Calculated properties

compound  symmetry  method  absorption of a small sphere in water (400 to 700 nm) [μm²/μm³]  absorption of a small sphere in water (700 to 1350 nm) [μm²/μm³]
VW5Mo6  Immm  r²SCAN  9.9  4.4
LaMg₃Zn₂  C2/m  r²SCAN  19  5.2
Sr₂GeSi  Amm2  r²SCAN  9.5  7.1
NiRh₃  P4/mmm  r²SCAN  7.5  1.6
Y₆GaAl₂  Immm  r²SCAN  22  5.7
ZnIn6Bi  C2/m  r²SCAN  5.1  1.5
CaLa4Y3Se8  R-3m  r2SCAN+rVV10  35  19
ScMo₆S₈  R3̄  r²SCAN  8.6  2.2
Nb₂WMo₆  C2/m  r²SCAN  10  3.8
GeAsTe₂  Pmmm  r2SCAN+rVV10  5.6  1.4
Nb₅NiRu₆  Immm  r²SCAN  6.6  2.6
ScHfNb₂C₄  R3m  r²SCAN  13  7.2